Compound & Symmetry & System & Method & Total spin population on the Hf atoms [electrons] & Total spin population on the Lu atoms [electrons] & Total spin population on the O atoms [electrons] & Total spin population on the Ta atoms [electrons] \\
\hline
monoclinic HfO2 & P21/c & Lu on Hf's site next to Ta on Hf's site, charge +1, spin 1/2, about C1 symmetry & r2SCAN on HSE06 geometries & -0.04 & 0.00 & 1.04 & 0.00 \\